With PBEsol, we obtain for CaAlMn2Bi4 (Pmm2) (remark: doubtful: the result may have an error that comes from the set-up or the analysis) an average nearest-neighbor distance at the 12-coordinate Al site of 3.209 Å.